Calculated properties

Compound, Symmetry, System, Theory, Average outward displacement of the defect's nearest neighbors [Å], Maximum change in position of a host atom [Å]
Li2CuMoWO8, P1, "neutral Li monovacancy (site 1 of 2), 26-atom simulation cell", r2SCAN, 0.089, 0.135
ordered Sc0.625Al0.375N, C2/m, "neutral Sc monovacancy (site 2 of 3), 32-atom simulation cell", r2SCAN, 0.122, 0.148
Hf2NbTi3C6, C2/m, "neutral C monovacancy (next to 2 Hf, 1 Nb and 3 Ti), 24-atom simulation cell", PBE, 0.072, 0.126
ordered In0.8Ga0.2P, Cm, "neutral In monovacancy (site 2 of 4), 30-atom simulation cell", PBE, -0.220, 0.227
InGaAl2O6, R3, "neutral Ga vacancy, 40-atom cell", PBE, 0.169, 0.209
ordered CdS0.5Se0.25Te0.25, R3m, "neutral Cd monovacancy (next to 1 S and 3 Se), 32-atom simulation cell", PBEsol, -0.201, 0.213
C15 CaIr2, Fd-3m, "neutral Ca vacancy, 24-atom cell", PBEsol, -0.092, 0.100
magnesium telluride (MgTe), Cmc21, "neutral Mg monovacancy, 32-atom supercell at +1.5% (10-10) epitaxial strain", PBE, -0.042, 0.095
ordered Ga0.5Al0.5As0.5Sb0.5, Pm, "neutral antisite Al on the As sublattice (site 1 of 4), 32-atom simulation cell", PBEsol, 0.033, 0.088
Sb2AsS2, C2/m, "neutral antisite S on the As sublattice, 30-atom simulation cell", PBE+D3(BJ), 0.054, 0.115
ordered InSe0.5S0.5, P-6m2, "neutral Se monovacancy, 32-atom simulation cell", PBE+D3(BJ), -0.273, 0.279
AlBNP, R3m, "neutral antisite Al on the P sublattice, 28-atom simulation cell", PBE+D3(BJ), 0.139, 0.154
Pt4GeSi, C2/m, "neutral Ge vacancy, 24-atom cell", PBEsol, -0.088, 0.108
TiNbCN, I-4m2, "neutral N monovacancy (next to 2 Nb and 4 Ti), 32-atom simulation cell", PBEsol, 0.070, 0.098
MnNi2In, Fm-3m, "neutral Ni-on-Mn antisite, 32-atom cell", PBE, -0.011, 0.023
ordered Ta0.25Nb0.75P, Pmm2, "neutral Ta monovacancy, 32-atom simulation cell", PBE, -0.040, 0.084